Calculated properties

binary-encounter-Bethe (BEB) theory on Hartree-Fock orbitals with an ωB97M-V threshold run on gaseous ScH(OiPr)2, name: hydridodiisopropoxoscandium (remark: not checked against measurements) finished: electron-impact total ionization cross section (TICS) at 70 eV = 22.2 Å², electron-impact total ionization cross section (TICS) at 100 eV = 21.9 Å², electron-impact total ionization cross section (TICS) at 200 eV = 17.8 Å², electron-impact total ionization cross section (TICS) at 500 eV = 10.6 Å², electron-impact total ionization cross section (TICS) at 1000 eV = 6.46 Å²
binary-encounter-Bethe (BEB) theory on G0W0 levels//ωB97X-D3(BJ) run on gaseous acnac, name: the neutral radical of the 4-methylamino-3-penten-2-onato ligand (remark: not checked against measurements) finished: electron-impact total ionization cross section (TICS) at 70 eV = 18.9 Å², electron-impact total ionization cross section (TICS) at 100 eV = 18.6 Å², electron-impact total ionization cross section (TICS) at 200 eV = 15.0 Å², electron-impact total ionization cross section (TICS) at 500 eV = 8.91 Å², electron-impact total ionization cross section (TICS) at 1000 eV = 5.43 Å²
binary-encounter-Bethe (BEB) theory on G0W0 levels//ωB97X-D3(BJ) run on gaseous SiH2(iPr), name: dihydrido(isopropyl)silicon (remark: not checked against measurements) finished: electron-impact total ionization cross section (TICS) at 70 eV = 13.4 Å², electron-impact total ionization cross section (TICS) at 100 eV = 12.7 Å², electron-impact total ionization cross section (TICS) at 200 eV = 9.73 Å², electron-impact total ionization cross section (TICS) at 500 eV = 5.53 Å², electron-impact total ionization cross section (TICS) at 1000 eV = 3.31 Å²
binary-encounter-Bethe (BEB) theory on G0W0 levels//ωB97X-D3(BJ) run on gaseous Ir(CO)3(NO), name: tricarbonyl(nitrosyl)iridium (remark: not checked against measurements) finished: electron-impact total ionization cross section (TICS) at 70 eV = 17.8 Å², electron-impact total ionization cross section (TICS) at 100 eV = 18.0 Å², electron-impact total ionization cross section (TICS) at 200 eV = 15.2 Å², electron-impact total ionization cross section (TICS) at 500 eV = 9.40 Å², electron-impact total ionization cross section (TICS) at 1000 eV = 5.82 Å²